Simulation summary

Ge (Fd-3m), in shear on (001) along [100], other stresses relaxed | DFT-r2SCAN | ΔV/V$_0$ at shear strain γ = 21%: 0.6 % | ΔV/V$_0$ at shear strain γ = 23.6%: 0.4 % | ΔV/V$_0$ at shear strain γ = 24.5%: 0.2 % | ΔV/V$_0$ at shear strain γ = 26.2%: -0.1 % | ΔV/V$_0$ at shear strain γ = 28%: -0.5 %
strontium-doped wurtzite ZnO (16.7% of cation sites), fully relaxed, single Zn$_{40}$Sr$_8$O$_{48}$ SQS, single domain | DFT (LDA) (remark: not checked against measurements) | piezoelectric coefficient e$_{33}$: 1.36 C/m2 | piezoelectric coefficient e$_{31}$: -0.67 C/m2 | piezoelectric coefficient e$_{15}$: -0.51 C/m2 | e31,f piezoelectric coefficient of a substrate-clamped film: -1.50 C/m2
Cu on Ni(100) in pseudomorphic registry | r2SCAN+rVV10 | pseudomorphic strain of the layer relative to its own face-centred cubic (100) plane (positive when stretched): -2.7 %
slab model of the orthorhombic Pca21 Hf$_{0.5}$Zr$_{0.5}$O$_2$ (110) surface (free-standing, 8 cation layers), polarization along c, alternating Hf/Zr cation planes, biaxially strained by +1.5%, bare surfaces | r2SCAN+rVV10 (remark: not checked against measurements; the k-mesh can miss a band edge) | χ (bulk CBM, two-surface average): 1.63 eV
hydroxyl-terminated α-Al$_2$O$_3$(0001), 15.3 bridging OH per nm², reaction O-H* + GaEt3 → O-GaEt2* + C2H6 (first ligand exchange), cell cross-section 1.37 nm² parallel to the surface | r2SCAN+rVV10 (remark: not checked against measurements) | ΔE$_{ads}$ before reaction (negative if bound): -1.28 eV | overall reaction energy, from separated reactants to separated products: -1.61 eV | reaction energy for the lowest-energy site found, between separated reactants and separated products: -1.68 eV | energy of reaction from isolated reactants to adsorbed products, before any product desorbs: -1.94 eV | desorption energy E$_{des}$ (gaseous product): 0.33 eV
half-monolayer (2×1) phase of O in triply coordinated sites on Mo(110), Ga atom (bonded to 3 C, and to O of the surface) of intact adsorbed GaEt3, adsorbed at a surface density of 0.89 × 10¹⁴ per cm² | r2SCAN ΔSCF on r2SCAN+rVV10 geometries (remark: its lab check passed, but had no case like this; its calibration, in a metal, may not carry over; at best metastable, as a reacted form is lower) | E$_B$(Ga 2p3/2) (E$_F$ = 0, calibrated to one experimental line): 1115.83 eV
vitreous Si$_3$N$_4$, one N2 molecule, solute at rest in its lowest-energy site in one amorphous cell, centred 2.52 Å from the nearest atom of the solute-free host, minimum solute–host separation r(N–N) = 2.39 Å | r2SCAN+rVV10 (remark: a learned potential made the glass; for the intact gas, which may also react with the glass) | sum of the net Bader charges of the molecule's atoms: -0.18 e | intramolecular bond distance: 1.119 angstrom | displacement of the most displaced atom of the amorphous host: 0.13 angstrom | glass-network distortion energy ΔE$_{dist}$: 0.19 eV
the reaction Ti(C6H6)2(g) + Al(C2H5)3(g) → TiAl(s) + 3/2 C6H6(g) + 9/2 C2H4(g) | ωB97M-V with measured sublimation enthalpies and rev-vdW-DF2's formation energy of the solid (remark: this method missed its lab check) | enthalpy of reaction at 298 K: 1.26 eV
gaseous ZrCl4 in the saturated vapor over solid ZrCl4, chain-like P2/c structure with a 2-formula-unit primitive cell | rev-vdW-DF2 (remark: this method missed its lab check on differences between like compounds; melting and decomposition are ignored; this functional's sublimation energies depend on the pseudopotentials) | mole fraction x at the 1 Torr vapor-pressure temperature: 1
the gas-phase dissociative electron attachment e⁻ + RhOBr → RhBr + O⁻ | r2SCAN-D4//ωB97X-D3(BJ) (remark: not checked against measurements) | E$_{th}$ (thermochemical, 0 K): 2.80 eV
the aqueous conversion of [Cd(CH2N5)(H2O)5]⁺ (distorted octahedral, singlet, ligand bound by 1 ring N) to [Cd(CH2N5)(H2O)4]⁺ (square pyramidal, singlet, ligand bound by 1 ring N), balanced by liquid water; ligand, in any protonation state: 5-aminotetrazolate | LC-ωPBE-D3(BJ)/SMD//B3LYP-D4 with no outer waters (remark: not checked against measurements) | standard Gibbs free energy change at 25 °C: 2.5 kJ/mol
a-WO$_3$ with 4.1 OH/nm² (W native oxide model), reaction pyridine → C5H4N* + H* (by C-H scission), at a gas pressure of 10 Pa, in a 1.46 nm² simulation cell | transition-state theory on ωB97M-V//r2SCAN+rVV10 (remark: r2SCAN+rVV10 missed its lab check on sticking probabilities; a lower path may exist; one patch of a glass that a learned potential made; the product can fall back, so it assumes a further step that takes 1 s; with estimated vibrations) | log10 of the net rate per site in s⁻¹ at 150 °C, ignoring competing reactions: -22.1 | log10 of the net rate per site in s⁻¹ at 250 °C, ignoring competing reactions: -17.9 | log10 of the net rate per site in s⁻¹ at 350 °C, ignoring competing reactions: -16.6 | log10 of the net rate per site in s⁻¹ at 450 °C, ignoring competing reactions: -16.0
amorphous SiO$_2$ with 4.1×10¹⁴ OH/cm², trichloro(cyclopentadienyl)hafnium adsorbed on a full inhibitor layer of acetic acid (bound by AcOH + OH* → C2H3O2* + H2O; 3.4 per nm²), cell footprint 1.45 nm² | rev-vdW-DF2//r2SCAN+rVV10 (remark: not checked against measurements; one patch of a glass that a learned potential made; the slab has a lower form) | energy of molecular adsorption, with negative values meaning bound: -0.78 eV
substoichiometric polar Pca2_1 HfO$_2$ with uncompensated oxygen vacancies occupying 3.12% of the O sublattice, σ = 0, Hf$_{32}$O$_{62}$ supercell | r2SCAN+rVV10 (remark: not checked against measurements) | bulk modulus (Voigt–Reuss–Hill average): 220 GPa | shear modulus G (VRH): 118 GPa
one Li atom on free-standing graphene with a 21.8° tilt boundary of pentagons and heptagons, where it lands | r2SCAN+rVV10 (remark: the spin state depends on the k-mesh) | Hirshfeld magnetic moment of Li: 0.00 Bohr magnetons | total spin moment M$_{tot}$: 0.54 Bohr magnetons
N$_2$H$_4$ adsorbed on Rh(111) with a precoverage of 3.0 CH$_2$CHCH$_2$ nm⁻², 1.01 nm² of surface per periodic cell | r2SCAN+rVV10//rev-vdW-DF2 (remark: the same calculation in rev-vdW-DF2 missed its lab check on clean surfaces; the slab's lower magnetic state isn't used) | E$_{ads}$ (negative if bound): -1.21 eV | adsorption energy relative to that on the clean surface (positive = destabilized): 0.55 eV
amorphous In-Ga-Zn oxide (In:Ga:Zn = 1:2:1), Ga atom (bonded to 4 O; 3.28 Å from the defect) at an O vacancy holding two H (charge +2; as one H on metal and a hydroxyl; the missing O was bonded to 1 In, 2 Ga and 1 Zn; nearest metals Zn at 1.8 Å, In at 2.0 Å, Ga at 2.4 Å, Ga at 2.8 Å and Ga at 3.2 Å) | HSE06 on r2SCAN geometries (remark: such values missed their lab check; a learned potential made the glass; includes a lasting rearrangement of the glass) | gallium-71 quadrupolar coupling C_Q: 39.8 MHz
amorphous oxide with a metal composition of In:Ga:Zn = 1:1:4, In atom (bonded to 5 O; 3.17 Å from the defect) at interstitial H (charge -1; as a hydroxyl; nearest metals Zn at 2.4 Å, Zn at 2.5 Å, Ga at 2.5 Å, Ga at 2.8 Å and In at 3.2 Å) | DFT-r2SCAN (remark: such values missed their lab check, which had only other elements; a learned potential made the glass; it may ionize in a larger cell; metals trap two of the electrons, and in HSE06 such forms are almost never as stable as charge +1; includes a lasting rearrangement of the glass) | ¹¹⁵In C_Q: 159 MHz | electric field gradient asymmetry parameter: 0.10
gas-phase ion-pair process e⁻ + MgCl(NH$_2$) → MgCl⁺ + NH$_2$⁻ + e⁻ | PBE0-D3(BJ)//ωB97X-D3(BJ) (remark: not checked against measurements) | E$_{th}$ (thermochemical, 0 K): 10.62 eV
cyclo[C(CHCH$_2$)CHCHCHCH]* on Ni-terminated δ-Ni$_2$Si(100) (b < a < c setting) | r2SCAN+rVV10//rev-vdW-DF2 (remark: the same calculation in rev-vdW-DF2 missed its lab check) | formation energy relative to CH$_4$(g) and H$_2$(g): 6.85 eV
gas-phase electron-impact dissociative ionization e + TaFCl$_3$ → TaFCl$_2$⁺ + Cl + 2e | CCSD(T)//ωB97X-D3(BJ) (remark: not checked against measurements) | E$_{th}$ (thermochemical, 0 K): 11.96 eV
tetragonal BaTiO3 (P4mm), Sb on Ba's site, with the pure elements as reservoirs | DFT-HSE06 (remark: the perfect host is probably unstable at 0 K; not checked against measurements) | formation energy ΔE$_f$ with the Fermi level at the center of the bandgap: 3.68 eV | stable charge state q at midgap E$_F$: 1 e | formation energy in the +3 charge state with the Fermi level at the valence band maximum: 0.75 eV | formation energy in the +1 charge state with the Fermi level at the valence band maximum: 2.00 eV
anatase TiO2, (112) film at -3% biaxial strain, space group C2/c | DD-PBE0 on r2SCAN+rVV10 geometries (remark: not checked against measurements) | theoretical electronic band gap: 3.45 eV
amorphous indium gallium oxide with an atomic In:Ga ratio of 1:1, In atom (neighbours O at 2.03, 2.07 and 2.08 Å; nearest metal Ga at 2.93 Å; 1.49 Å from the defect) with the most spin in its sphere at an O vacancy (charge +1; the missing O was bonded to 1 In and 2 Ga; nearest metals In at 1.5 Å, Ga at 1.8 Å, Ga at 3.5 Å, Ga at 3.5 Å and In at 3.5 Å) | LAK on r2SCAN geometries (remark: not checked against measurements; a learned potential made the glass; the isotropic part lacks core polarization; this form is never the stable one in HSE06) | ¹¹⁵In isotropic hyperfine coupling constant: 2334 MHz | smallest-magnitude eigenvalue of the In-115 hyperfine matrix: 2230 MHz | ¹¹⁵In A-tensor principal value (middle by absolute value): 2236 MHz | ¹¹⁵In hyperfine interaction along the principal axis of strongest coupling: 2537 MHz